bare Si(100)-p(2x2) slab with buckled dimers compared with an amorphous SiO₂ slab terminated by 4.1 OH per nm², initial uptake of PCl3 with no inhibitor, 10 Pa precursor partial pressure by transition-state theory on HSE06-D3(BJ)//r2SCAN+rVV10 (no better than guessing on published processes) (remark: r2SCAN+rVV10 missed its lab check on sticking probabilities; first steps on ideal surfaces, not a film's selectivity; one patch of a glass that a learned potential made; the slab has a lower form; this approach missed its lab check on selectivity; uptake on bare Si may be too high) -> log10 of the uptake rate on bare Si over that on SiO2 (400 °C) 11.0, log10 of the uptake rate on bare Si over that on SiO2 (500 °C) 10.0, log10 of the uptake rate on bare Si over that on SiO2 (600 °C) 9.2